Relaxed structures from a DFT study of interstitial O near the interface of amorphous HfO2 on amorphous InGa3Zn2O8

They can include metastable forms and reference structures, such as a clean host or a free molecule. Learned potentials proposed many of the starting structures, and made any amorphous part.

A periodic cell (Ga30Hf40In10O161Zn20), relaxed in r2SCAN:
261
Lattice="11 0 0 0 11 0 0 0 25.96" pbc="T T T"
Ga 0.9 4.774 0.26
O 0.481 1.281 0.419
Ga 1.701 9.335 0.457
O 4.393 10.969 0.643
O 4.454 5.725 0.715
O 10.224 5.822 0.938
O 0.309 8.145 0.889
O 3.351 8.448 0.852
Zn 4.77 1.883 0.995
In 9.621 2.398 1.064
O 7.716 9.871 1.319
O 1.792 5.51 1.713
O 7.121 5.802 1.706
Zn 7.027 7.909 1.747
Zn 7.262 0.757 1.752
In 9.788 9.71 1.829
O 1.051 10.345 1.936
Ga 1.35 1.267 2.123
O 6.209 2.595 2.145
Zn 5.668 4.541 2.13
Ga 4.463 9.741 2.058
O 3.131 1.972 2.16
Ga 0.44 6.774 2.256
O 0.601 3.04 2.374
In 3.42 6.743 2.441
O 8.939 7.707 2.381
O 9.288 0.81 2.459
Ga 8.856 5.597 2.519
O 8.897 3.696 2.572
Zn 2.602 3.778 2.744
O 5.18 8.043 2.829
O 5.768 0.015 2.988
O 1.678 7.829 3.137
O 4.19 4.873 3.381
O 3.346 10.126 3.479
Zn 7.541 2.84 3.63
O 10.555 5.787 3.562
Zn 4.038 0.974 3.691
Ga 1.504 9.633 3.706
Ga 0.123 4.057 3.872
O 10.263 9.597 3.981
O 1.141 0.733 4.056
O 8.142 5.99 4.303
In 10.053 0.756 4.484
In 9.001 7.905 4.505
Ga 6.717 10.613 4.49
O 1.855 4.25 4.597
Ga 5.39 7.843 4.696
O 7.042 8.843 4.714
O 7.995 0.942 4.939
O 3.443 6.887 4.87
O 10.219 2.935 5.022
O 6.57 3.516 5.101
O 3.656 1.954 5.243
Ga 3.426 5.036 5.175
Ga 7.17 5.152 5.559
O 1.599 9.308 5.577
O 5.849 6.402 5.715
O 5.841 0.233 5.986
In 1.875 1.228 6
Ga 2.731 8.015 6.123
Zn 5.028 2.867 6.173
O 4.545 8.674 6.345
O 10.786 0.307 6.539
O 9.711 7.88 6.457
Zn 10.985 9.305 6.655
Ga 7.436 1.104 6.764
Ga 10.425 3.377 6.788
O 4.049 4.504 6.845
Ga 4.717 10.361 7.117
O 1.027 2.621 7.316
O 10.512 5.12 7.302
O 7.909 5.175 7.277
O 3.011 0.011 7.384
Zn 5.645 7.226 7.404
O 6.291 2.313 7.579
O 9.064 2.298 7.559
Ga 9.105 6.59 7.619
O 2.017 7.41 7.704
O 8.291 10.745 7.781
Ga 9.914 0.613 8.197
O 7.389 7.632 8.231
Zn 0.915 5.861 8.274
O 0.376 9.816 8.643
O 5.756 10.381 8.621
In 7.682 3.593 8.676
Ga 4.2 4.658 8.778
O 4.541 6.646 8.882
Ga 7.437 9.408 8.85
Ga 2.178 10.333 8.888
Zn 1.758 2.655 9.013
O 3.758 2.863 9.148
Zn 5.454 1.53 9.18
O 10.198 6.892 9.202
Ga 2.842 7.382 9.436
O 6.005 4.613 9.597
O 2.362 5.46 9.597
O 3.448 9.17 9.555
O 1.939 0.771 9.963
O 9.905 1.006 10.027
Ga 10.714 8.685 9.999
O 7.169 2.044 10.092
O 8.947 9.327 10.119
In 6.328 6.638 10.181
O 8.87 4.156 10.44
O 6.432 8.831 10.485
O 1.331 7.841 10.59
Ga 4.864 9.886 10.644
Ga 9.56 5.869 10.676
O 4.828 0.708 10.78
O 1.149 3.143 10.764
Ga 8.311 0.935 11.013
Zn 0.48 0.452 11.134
In 3.3 2.003 11.198
O 8.153 6.856 11.182
Ga 1.857 4.811 11.415
Zn 7.22 3.48 11.54
O 3.559 4.031 11.691
O 10.981 5.323 11.69
Ga 7.965 8.81 11.681
O 5.087 6.688 11.865
O 0.086 9.617 11.856
In 10.274 3.16 12.025
O 7.712 10.687 12.217
O 4.516 9.367 12.362
O 8.354 2.116 12.502
Ga 4.751 5.066 12.53
Ga 1.149 8.06 12.481
O 10.981 1.305 12.812
O 2.124 6.337 12.807
O 2.814 0.952 12.925
O 6.275 4.158 12.986
Zn 5.707 8.073 13.168
O 1.298 3.736 13.331
O 10.606 7.419 13.394
O 7.609 8.252 13.373
Zn 10.389 10.426 13.471
Zn 3.479 10.24 13.609
O 9.725 4.212 13.831
Hf 0.269 5.537 13.872
O 2.125 8.644 14.037
Hf 7.436 0.831 14.087
Hf 1.56 1.948 14.097
O 4.329 5.257 14.383
Zn 8.948 7.468 14.513
O 5.748 2.059 14.71
Hf 3.206 6.95 14.683
O 8.948 10.709 14.74
Hf 5.79 4.051 15.049
O 4.95 7.963 14.954
O 0.563 10.846 15.052
O 6.146 10.64 15.26
O 8.473 2.165 15.352
O 1.691 5.701 15.356
O 3.032 2.444 15.488
O 3.346 10.587 15.51
O 7.374 5.09 15.629
O 10.104 5.98 15.622
O 0.385 2.252 15.744
Hf 9.186 4.108 15.835
Hf 9.955 0.889 16.115
Hf 4.615 1.018 16.1
O 7.989 7.948 16.119
Hf 1.61 9.501 16.135
Hf 6.192 8.885 16.4
O 2.753 7.712 16.571
O 0.034 8.16 16.679
O 5.447 3.97 17.045
Hf 1.846 3.033 17.135
O 10.992 4.154 17.072
Hf 0.738 6.258 17.077
O 5.522 7.18 17.533
O 10.123 10.432 17.512
O 5.948 1.207 17.611
Hf 9.164 8.546 17.695
O 8.48 4.298 17.764
Hf 6.878 5.62 17.824
O 3.51 1.915 17.883
O 9.542 1.88 17.9
O 4.965 9.701 17.922
O 7.507 9.726 17.89
O 2.141 10.178 17.872
O 2.236 4.855 17.987
Hf 3.747 8.062 18.41
O 1.054 1.851 18.565
O 8.279 6.889 18.644
Hf 5.295 2.848 18.803
Hf 10.099 3.693 18.928
O 10.782 5.789 18.871
O 1.719 7.513 18.901
Hf 6.413 10.936 19.218
Hf 10.072 0.461 19.271
Hf 2.663 0.56 19.306
O 6.153 4.744 19.468
O 10.175 8.48 19.505
O 3.905 6.472 19.696
O 6.94 2.087 19.78
Hf 1.847 5.634 19.916
O 4.628 0.951 19.984
O 3.25 9.422 20.06
O 8.374 10.801 20.128
O 0.783 10.821 20.16
O 0.759 3.938 20.343
O 4.193 3.471 20.422
O 8.928 4.606 20.362
Hf 9.526 6.604 20.362
Hf 1.059 8.8 20.439
O 9.848 2.129 20.5
O 6.141 9.735 20.933
O 2.353 1.645 21.139
O 0.527 6.816 21.109
Hf 4.756 5.328 21.226
Hf 7.628 3.277 21.251
O 8.05 7.645 21.323
Hf 0.559 2.348 21.577
O 2.684 5.629 21.756
Hf 8.109 9.608 21.801
Hf 4.335 9.051 21.863
O 10.318 9.454 21.928
Hf 4.211 2.018 21.987
O 6.721 4.941 22.019
O 5.298 7.186 22.077
O 2.263 8.456 22.12
O 6.245 2.164 22.467
O 9.445 5.859 22.505
O 4.204 10.961 22.485
O 4.269 3.982 22.89
O 8.665 2.953 22.979
Hf 7.19 6.709 22.984
Hf 1.504 6.793 23.061
O 10.104 7.062 23.087
O 0.392 0.926 23.23
O 0.483 3.455 23.208
O 8.652 10.769 23.435
O 7.207 8.689 23.508
Hf 10.656 10.127 23.717
O 3.198 1.74 23.979
O 4.213 8.935 24.006
Hf 9.653 4.329 24.075
O 0.658 8.356 24.261
Hf 7.067 2.151 24.401
O 3.076 6.322 24.353
O 5.781 5.935 24.487
Hf 3.954 10.885 24.543
O 6.052 0.308 24.581
O 0.42 5.725 24.64
Hf 1.281 2.056 24.718
O 8.467 6.225 24.721
Hf 4.077 4.465 24.784
O 1.955 10.542 25.042
Hf 7.482 9.961 25.164
O 8.12 3.699 25.33
Hf 10.161 7.277 25.29
Hf 4.563 7.435 25.332
O 5.426 2.998 25.381
O 9.495 9.291 25.363
O 10.707 3.433 25.57
O 2.343 3.71 25.554
Zn 7.116 5.293 25.831
O 8.134 1.106 25.86
O 6.22 8.393 25.946

A periodic cell (Ga30Hf40In10O161Zn20), relaxed in r2SCAN:
261
Lattice="11 0 0 0 11 0 0 0 25.96" pbc="T T T"
O 6.224 8.385 0.017
Ga 0.877 4.844 0.191
O 0.594 1.358 0.44
Ga 1.793 9.408 0.612
O 4.488 5.731 0.72
O 4.384 10.982 0.685
O 0.361 8.221 0.946
O 3.405 8.445 0.908
Zn 4.794 1.891 0.992
O 10.256 5.868 0.956
In 9.736 2.439 1.106
O 7.705 9.939 1.313
Zn 7.294 0.833 1.723
O 1.809 5.553 1.665
O 7.156 5.842 1.707
Zn 7.046 7.949 1.782
In 9.79 9.783 1.84
O 1.077 10.42 2.008
O 6.223 2.629 2.15
Zn 5.689 4.567 2.076
Ga 4.52 9.775 2.105
Ga 1.412 1.322 2.17
O 3.173 2.035 2.186
Ga 0.493 6.808 2.285
O 0.614 3.07 2.41
O 8.963 7.762 2.365
O 9.337 0.847 2.482
Ga 8.877 5.629 2.534
In 3.463 6.77 2.452
O 8.912 3.737 2.562
Zn 2.62 3.85 2.714
O 5.226 8.076 2.86
O 5.803 0.061 3.005
O 1.726 7.87 3.158
O 4.227 4.908 3.376
O 3.38 10.167 3.512
Zn 7.556 2.881 3.619
O 10.582 5.829 3.572
Zn 4.085 1.022 3.708
Ga 1.536 9.674 3.754
Ga 0.153 4.099 3.905
O 10.293 9.63 3.997
O 1.179 0.782 4.106
O 8.167 6.033 4.306
In 10.088 0.791 4.513
In 9.037 7.943 4.509
Ga 6.755 10.643 4.496
O 1.89 4.301 4.583
Ga 5.428 7.871 4.721
O 7.08 8.873 4.727
O 3.477 6.909 4.88
O 8.03 0.963 4.958
O 10.229 2.977 5.036
O 6.612 3.541 5.111
Ga 3.471 5.056 5.173
O 3.691 1.996 5.26
Ga 7.206 5.177 5.565
O 1.621 9.32 5.608
O 5.88 6.419 5.723
O 5.866 0.248 5.992
In 1.918 1.274 6.03
Ga 2.756 8.023 6.136
Zn 5.07 2.897 6.182
O 4.569 8.688 6.359
O 9.73 7.902 6.468
O 10.817 0.335 6.569
Zn 0.001 9.328 6.675
Ga 7.459 1.114 6.777
Ga 10.434 3.4 6.806
O 4.078 4.526 6.848
Ga 4.74 10.378 7.122
O 1.057 2.677 7.316
O 10.526 5.149 7.293
O 7.93 5.186 7.288
O 3.035 0.03 7.396
Zn 5.656 7.23 7.416
O 6.314 2.324 7.587
O 9.088 2.313 7.581
Ga 9.118 6.61 7.626
O 2.034 7.419 7.712
O 8.312 10.755 7.792
Ga 9.93 0.625 8.219
O 7.404 7.641 8.233
Zn 0.93 5.871 8.272
O 5.776 10.394 8.628
In 7.692 3.601 8.687
O 0.389 9.817 8.657
Ga 4.206 4.659 8.779
O 4.548 6.649 8.887
Ga 7.45 9.414 8.856
Ga 2.192 10.335 8.889
Zn 1.764 2.657 9.023
O 3.767 2.86 9.143
Zn 5.468 1.533 9.184
O 10.205 6.897 9.214
Ga 2.855 7.386 9.445
O 6.008 4.612 9.596
O 2.371 5.457 9.592
O 3.462 9.176 9.553
O 1.943 0.772 9.965
Ga 10.721 8.685 10.009
O 9.921 1.006 10.05
O 7.184 2.035 10.093
O 8.949 9.327 10.124
In 6.334 6.636 10.181
O 8.87 4.151 10.448
O 6.435 8.826 10.485
O 1.346 7.838 10.593
Ga 4.872 9.886 10.649
Ga 9.562 5.862 10.678
O 4.845 0.708 10.787
O 1.141 3.138 10.766
Ga 8.316 0.917 11.018
Zn 0.501 0.434 11.156
In 3.312 1.996 11.197
O 8.155 6.85 11.185
Ga 1.852 4.809 11.402
Zn 7.227 3.457 11.555
O 3.544 4.021 11.685
O 10.983 5.315 11.681
Ga 7.964 8.794 11.685
O 5.076 6.683 11.85
O 0.079 9.598 11.851
In 10.278 3.128 12.013
O 7.722 10.665 12.223
O 4.514 9.361 12.361
O 8.351 2.091 12.509
Ga 4.743 5.06 12.508
Ga 1.138 8.04 12.482
O 10.977 1.278 12.83
O 2.108 6.316 12.803
O 2.8 0.924 12.902
O 6.244 4.129 12.973
Zn 5.691 8.057 13.166
O 1.278 3.71 13.341
O 10.59 7.403 13.388
O 7.593 8.235 13.377
Zn 10.351 10.392 13.467
Zn 3.463 10.214 13.607
O 9.701 4.19 13.795
Hf 0.245 5.513 13.857
O 2.116 8.616 14.035
Hf 7.435 0.798 14.091
Hf 1.573 1.929 14.092
O 4.289 5.236 14.351
Zn 8.927 7.447 14.516
O 5.756 2.02 14.692
Hf 3.178 6.917 14.682
O 8.917 10.653 14.763
O 4.92 7.932 14.943
Hf 5.716 4.008 15.034
O 0.505 10.744 15.046
O 6.119 10.603 15.249
O 8.503 2.12 15.349
O 1.657 5.669 15.348
O 3.077 2.467 15.447
O 3.291 10.591 15.494
O 7.309 5.053 15.584
O 10.061 5.952 15.596
O 0.458 2.119 15.782
Hf 9.115 4.091 15.788
Hf 9.953 0.82 16.136
Hf 4.602 0.987 16.081
O 7.945 7.851 16.137
Hf 1.579 9.447 16.128
Hf 6.169 8.843 16.387
O 2.721 7.671 16.571
O 10.993 8.105 16.678
O 5.399 3.944 17.023
O 10.946 4.092 17.011
Hf 1.853 3.001 17.114
Hf 0.671 6.199 17.058
O 5.478 7.166 17.532
O 10.098 10.359 17.534
O 5.948 1.202 17.587
O 8.437 4.24 17.709
Hf 9.128 8.477 17.711
O 3.504 1.864 17.838
Hf 6.847 5.605 17.788
O 9.526 1.779 17.928
O 4.931 9.694 17.891
O 7.475 9.669 17.866
O 2.144 10.114 17.861
O 2.179 4.829 17.981
Hf 3.699 8.049 18.405
O 1.084 1.863 18.57
O 8.23 6.83 18.674
Hf 5.265 2.84 18.791
Hf 10.07 3.602 18.877
O 10.742 5.735 18.867
O 1.657 7.485 18.912
Hf 6.337 10.907 19.156
Hf 9.998 0.343 19.324
Hf 2.635 0.531 19.278
O 6.062 4.768 19.413
O 10.135 8.419 19.512
O 3.824 6.44 19.667
O 6.889 2.11 19.786
Hf 1.778 5.597 19.89
O 4.594 0.928 19.962
O 3.224 9.376 20.062
O 0.79 10.763 20.101
O 8.232 10.8 20.081
O 0.712 3.902 20.336
O 8.87 4.495 20.251
O 4.147 3.44 20.405
Hf 9.453 6.479 20.416
Hf 0.998 8.751 20.409
O 9.861 2.042 20.48
O 6.052 9.701 20.885
O 2.333 1.584 21.148
Hf 4.741 5.312 21.17
O 0.422 6.76 21.171
Hf 7.61 3.247 21.273
O 8.067 7.689 21.324
Hf 0.549 2.309 21.551
O 2.64 5.578 21.738
Hf 7.966 9.634 21.772
O 10.128 9.722 21.758
Hf 4.309 9.027 21.86
Hf 4.197 1.998 21.981
O 6.642 4.901 21.964
O 5.266 7.17 22.014
O 2.206 8.427 22.114
O 6.221 2.133 22.489
O 9.14 5.705 22.473
O 4.216 10.95 22.506
O 8.716 2.805 22.927
O 4.244 3.967 22.875
Hf 1.597 6.726 23.019
Hf 7.232 6.663 22.954
O 0.499 3.476 23.159
O 0.362 0.933 23.272
O 10.629 7.906 23.421
O 7.136 8.693 23.48
O 8.528 10.812 23.458
Hf 10.471 10.197 23.615
Hf 9.66 4.365 23.872
O 3.179 1.73 23.993
O 4.215 8.923 24.012
O 0.716 8.461 24.292
Hf 7.121 2.178 24.389
O 3.087 6.328 24.357
O 5.777 5.954 24.459
O 0.343 5.831 24.56
Hf 3.962 10.882 24.566
O 6.074 0.317 24.68
Hf 1.283 2.127 24.708
Hf 4.132 4.454 24.766
O 8.442 6.589 24.761
O 8.02 3.932 25.029
O 2.036 10.462 25.114
Hf 7.445 9.914 25.16
Hf 4.578 7.438 25.337
O 5.431 2.993 25.388
Hf 10.159 7.359 25.421
O 9.52 9.4 25.412
O 10.673 3.507 25.536
O 2.332 3.791 25.497
Zn 7.176 5.463 25.808
O 8.206 1.302 25.907

A periodic cell (Ga30Hf40In10O161Zn20, charge -1, net moment 1 μB), relaxed in r2SCAN:
261
Lattice="11 0 0 0 11 0 0 0 25.96" pbc="T T T"
O 6.193 8.439 0.008
Ga 0.828 4.905 0.106
O 0.564 1.381 0.441
Ga 1.732 9.396 0.487
O 4.318 0.019 0.682
O 4.468 5.763 0.747
O 0.371 8.166 0.826
O 10.22 5.913 0.852
O 3.367 8.486 0.886
Zn 4.775 1.916 0.994
In 9.744 2.473 1.108
O 7.656 9.978 1.29
O 1.773 5.547 1.614
Zn 7.272 0.86 1.701
O 7.127 5.865 1.707
Zn 7.034 7.99 1.746
In 9.763 9.818 1.805
O 1.06 10.395 1.953
Zn 5.65 4.6 2.07
Ga 4.467 9.785 2.084
Ga 1.395 1.304 2.153
O 3.144 2.051 2.181
O 6.194 2.658 2.155
Ga 0.447 6.818 2.186
O 0.585 3.054 2.422
In 3.411 6.784 2.435
O 8.941 7.791 2.364
O 9.306 0.877 2.485
O 8.903 3.775 2.549
Ga 8.861 5.673 2.491
Zn 2.558 3.872 2.677
O 5.186 8.088 2.844
O 5.76 0.08 2.993
O 1.668 7.853 3.13
O 4.177 4.911 3.369
O 10.561 5.843 3.504
O 3.343 10.171 3.504
Zn 7.538 2.926 3.593
Zn 4.052 1.032 3.695
Ga 1.497 9.657 3.713
Ga 0.106 4.117 3.881
O 10.284 9.645 3.975
O 1.156 0.77 4.084
O 8.171 6.043 4.303
In 10.066 0.804 4.493
In 9.022 7.963 4.492
Ga 6.726 10.656 4.473
O 1.841 4.316 4.579
Ga 5.405 7.876 4.698
O 7.055 8.887 4.713
O 3.453 6.918 4.873
O 8.014 0.954 4.963
O 10.2 2.992 5.03
O 6.607 3.552 5.11
Ga 3.426 5.061 5.156
O 3.67 1.997 5.261
Ga 7.2 5.194 5.554
O 1.598 9.322 5.585
O 5.87 6.434 5.714
O 5.846 0.254 5.984
In 1.896 1.258 6.012
Ga 2.739 8.036 6.127
Zn 5.055 2.912 6.167
O 4.554 8.694 6.355
O 9.714 7.914 6.459
O 10.8 0.339 6.563
Zn 10.99 9.335 6.667
Ga 7.436 1.113 6.767
Ga 10.432 3.411 6.795
O 4.054 4.538 6.836
Ga 4.729 10.382 7.117
O 1.045 2.667 7.31
O 7.925 5.199 7.28
O 10.526 5.158 7.293
O 3.021 0.025 7.39
Zn 5.65 7.245 7.406
O 6.301 2.332 7.58
O 9.083 2.329 7.579
Ga 9.114 6.62 7.619
O 2.031 7.43 7.713
O 8.297 10.77 7.8
Ga 9.915 0.647 8.207
O 7.396 7.651 8.234
Zn 0.928 5.881 8.274
O 5.764 10.399 8.624
In 7.686 3.611 8.678
O 0.392 9.811 8.656
Ga 4.201 4.671 8.768
O 4.547 6.663 8.886
Ga 7.443 9.424 8.859
Ga 2.188 10.34 8.891
Zn 1.765 2.666 9.014
O 3.764 2.873 9.144
Zn 5.46 1.544 9.182
O 10.204 6.902 9.211
Ga 2.852 7.394 9.445
O 6.004 4.626 9.582
O 2.372 5.465 9.594
O 3.454 9.184 9.573
O 1.941 0.782 9.96
O 9.916 1.009 10.041
Ga 10.725 8.688 10.012
O 7.179 2.049 10.092
O 8.953 9.332 10.129
In 6.33 6.645 10.183
O 8.873 4.16 10.444
O 6.434 8.838 10.488
O 1.343 7.832 10.602
Ga 9.566 5.87 10.681
Ga 4.87 9.897 10.662
O 4.833 0.719 10.783
O 1.153 3.149 10.765
Ga 8.315 0.933 11.017
Zn 0.495 0.443 11.143
In 3.301 2.008 11.204
O 8.156 6.858 11.181
Ga 1.86 4.817 11.416
Zn 7.237 3.472 11.555
O 3.558 4.034 11.691
O 10.987 5.325 11.693
Ga 7.966 8.807 11.688
O 5.093 6.689 11.87
O 0.097 9.604 11.859
In 10.287 3.148 12.032
O 7.709 10.681 12.217
O 4.53 9.375 12.379
O 8.364 2.106 12.505
Ga 4.751 5.068 12.535
Ga 1.154 8.041 12.496
O 10.988 1.29 12.816
O 2.125 6.321 12.82
O 2.807 0.93 12.912
O 6.26 4.136 12.98
Zn 5.708 8.069 13.189
O 1.295 3.715 13.339
O 10.609 7.407 13.41
O 7.614 8.242 13.379
Zn 10.399 10.413 13.474
Zn 3.477 10.227 13.63
O 9.721 4.202 13.818
Hf 0.27 5.519 13.885
Hf 7.443 0.804 14.098
Hf 1.574 1.928 14.111
O 2.129 8.619 14.054
O 4.324 5.244 14.383
Zn 8.949 7.458 14.534
O 5.757 2.028 14.712
Hf 3.204 6.931 14.716
O 8.957 10.675 14.741
O 4.948 7.944 14.968
O 0.579 10.822 15.047
Hf 5.771 4.02 15.055
O 8.491 2.13 15.347
O 6.159 10.61 15.261
O 1.687 5.673 15.375
O 3.051 2.429 15.483
O 3.334 10.572 15.522
O 7.365 5.055 15.607
O 10.101 5.947 15.626
O 0.396 2.225 15.752
Hf 9.175 4.076 15.83
Hf 9.971 0.85 16.122
Hf 4.637 0.979 16.119
O 7.989 7.896 16.146
Hf 1.593 9.466 16.157
Hf 6.2 8.859 16.427
O 2.74 7.684 16.599
O 0.03 8.108 16.699
O 5.428 3.948 17.036
Hf 1.863 3.011 17.143
O 10.987 4.128 17.077
Hf 0.716 6.208 17.104
O 10.17 10.374 17.497
O 5.988 1.201 17.608
O 5.524 7.178 17.553
O 8.47 4.246 17.736
Hf 9.169 8.487 17.74
Hf 6.885 5.608 17.817
O 9.544 1.813 17.899
O 3.54 1.877 17.868
O 4.974 9.712 17.896
O 7.534 9.701 17.901
O 2.183 10.104 17.884
O 2.213 4.836 18.021
Hf 3.726 8.077 18.441
O 1.1 1.82 18.541
O 8.287 6.826 18.656
Hf 5.31 2.827 18.806
Hf 10.099 3.633 18.925
O 10.78 5.765 18.932
O 1.684 7.507 18.969
Hf 6.451 10.931 19.238
Hf 10.064 0.382 19.276
Hf 2.717 0.511 19.3
O 6.144 4.734 19.444
O 10.147 8.437 19.549
O 3.866 6.44 19.656
O 6.955 2.087 19.799
Hf 1.795 5.623 19.941
O 4.664 0.941 19.978
O 3.314 9.435 20.068
O 0.817 10.799 20.122
O 8.383 10.766 20.166
O 0.765 3.896 20.345
O 8.906 4.522 20.297
O 9.921 2.059 20.444
O 4.202 3.446 20.422
Hf 9.462 6.515 20.475
Hf 1.021 8.789 20.486
O 6.148 9.732 20.895
O 2.393 1.573 21.129
Hf 4.744 5.338 21.197
O 7.945 7.629 21.237
Hf 7.581 3.304 21.277
O 0.413 6.822 21.293
Hf 0.594 2.258 21.539
O 2.674 5.624 21.752
O 10.425 9.575 21.847
Hf 4.42 9.068 21.891
Hf 8.12 9.552 21.863
Hf 4.225 2.026 22.006
O 6.632 4.94 22.009
O 5.241 7.175 22.041
O 2.33 8.456 22.077
O 6.227 2.174 22.501
O 9.099 5.721 22.527
O 4.294 10.991 22.544
O 8.72 2.785 22.875
O 4.237 3.987 22.889
Hf 7.232 6.726 22.986
O 0.533 3.445 23.128
Hf 1.664 6.837 23.084
O 0.383 0.939 23.24
O 9.34 8.332 23.34
O 6.881 8.806 23.409
O 8.594 10.821 23.474
Hf 9.705 4.313 23.793
Hf 10.618 10.142 23.757
O 3.198 1.76 24
O 4.136 8.949 24.046
O 0.688 8.384 24.17
Hf 7.132 2.215 24.393
O 0.253 5.852 24.407
O 3.075 6.325 24.418
O 5.746 5.967 24.477
Hf 3.954 10.905 24.578
O 6.09 0.349 24.733
Hf 1.286 2.113 24.699
Hf 4.123 4.469 24.776
O 8.028 3.999 24.947
O 8.288 6.782 24.86
O 1.945 10.565 25.046
Hf 7.468 9.935 25.106
Hf 10.147 7.456 25.223
O 5.439 3.025 25.404
Hf 4.579 7.465 25.351
O 10.667 3.519 25.501
O 2.298 3.823 25.462
O 9.606 9.567 25.571
Zn 7.184 5.476 25.808
O 8.208 1.399 25.927
